| formula | symmetry | case | method | remark | ΔE_sub [eV] |
|---|---|---|---|---|---|
| zirconium telluride (Zr7Te) | Fm-3m | Br(Te), sublattice concentration 1/4 | DFT (PBEsol) | - | 1.87 |
| WO3 | P63/mcm | F substituting for O (next to 1 W), 1 in 18 | SCAN+rVV10 | doubtful: it includes the strain energy of another functional's geometry | -0.69 |
| GeP | - | Si(P) in a sheet, sublattice concentration 1/18 | DFT (PBEsol) | - | 1.41 |
| Hf3Au2Al intermetallic | Fd-3m | Ag(Au), sublattice concentration 1/8 | DFT (r2SCAN) | - | 1.04 |
| trirutile Ta2VO6 | - | Nb(Ta), sublattice concentration 1/8 | DFT (PBEsol) | not the ground state | 0.43 |
| ε-FeSi-type NiSi | - | Co(Si), sublattice concentration 1/16 | DFT (LDA) | doubtful: it includes the strain energy of another functional's geometry | -1.24 |
| Ca2MgPt4Al3 intermetallic | P-4m2 | Li(Mg), sublattice concentration 1/4 | DFT (PBEsol) | - | 0.24 |
| YRuGa3 intermetallic | Pm-3m | Pb(Ga) (14-fold site), sublattice concentration 1/18 | hybrid DFT (HSE06) | - | 0.02 |
| ordered In0.2Ga0.8N | Cm | Al(Ga) (site 3 of 4), sublattice concentration 1/12 | DFT (r2SCAN) | - | -1.91 |
| TaNbCAs | P-3m1 | Sn(As), sublattice concentration 1/8 | rMS-RPBEl | doubtful: it includes the strain energy of another functional's geometry | 1.54 |
| L21 TiCu2Al | - | Sn(Al), sublattice concentration 1/8 | mBEEF | doubtful: it includes the strain energy of another functional's geometry | 0.80 |
| ZrS2I2 | - | Se substituting for I in a sheet, 1 in 12 | hybrid DFT (HSE06) | - | 1.40 |
| magnesium cobalt fluoride (MgCoF5) | C2/c | Au(Mg), sublattice concentration 1/8 | r2SCAN+rVV10 | not the ground state | 9.21 |
| indium gallium phosphide (InGa5P6) | Pmm2 | Zn(Ga) (site 3 of 3), sublattice concentration 1/10 | DFT (PBEsol) | - | 0.88 |
| PdSnSe4 | C2/m | Te substituting for Se (next to 2 Pd and 1 Sn), 1 in 24 | DFT (r2SCAN) | doubtful: it includes the strain energy of another functional's geometry | 0.18 |
| Ga2Al3BAs6 | Pm | Si(Ga) (site 2 of 2), sublattice concentration 1/4 | hybrid DFT (HSE06) | doubtful: it includes the strain energy of another functional's geometry | 1.73 |
| tungsten titanium molybdenum sulfide (W2TiMoS8) | P3m1 | Sb(Mo), sublattice concentration 1/4 | rVV10 | - | 5.13 |
| Ni3InSn2 | P6/mmm | Ga substituting for In, 1 in 6 | optB86b-vdW | doubtful: it includes the strain energy of another functional's geometry | -0.06 |
| Nb3Au | Pm-3n | Ge substituting for Au, 1 in 8 | hybrid DFT (HSE06) | - | -1.60 |
| Cd4GeSe6 | Cc | In(Cd) (site 2 of 4), sublattice concentration 1/16 | DFT (r2SCAN) | - | 0.76 |
| Sc4Ag2CuAl | R-3m | Mg substituting for Ag, 1 in 8 | DFT (r2SCAN) | - | 0.44 |
| Ta2Nb3VN6 | P-6m2 | Sn substituting for Nb (site 2 of 2), 1 in 12 | r2SCAN+SOC | - | 5.75 |
| TiNiAl5 intermetallic | R3m | Hf(Ti), sublattice concentration 1/4 | MACE-MPA-0 (machine-learned potential) | - | 0.28 |
| ordered Hf0.5Zr0.5Ge | Pmc2_1 | Ga(Ge) (next to 2 Ge, 4 Hf and 3 Zr), sublattice concentration 1/16 | DFT (PBEsol) | - | 0.12 |